Simulation summary

When HfPtS$_4$ (I4$_1$md) is calculated with rSCAN, the density of states N(E) averaged over approximately E$_F$ ± 0.4 eV is 0.339 states/eV per atom.
When Mn$_2$Co$_3$Si (P6$_3$/mmc) is calculated with WC, the density of states N(E) averaged over approximately E$_F$ ± 0.4 eV is 1.055 states/eV per atom, the spin polarisation in the vicinity of the Fermi level is -46.65 % and the largest atomic spin magnetic moment is 3.357 μB.